Simulation summary

formula  symmetry  case  functional  substitutional energy [eV]
ZrMoS₄  P6̄m2  substitutional As on the S site (AsS) (next to 3 Zr), 1 out of 16  PBE+D3(BJ)  2.47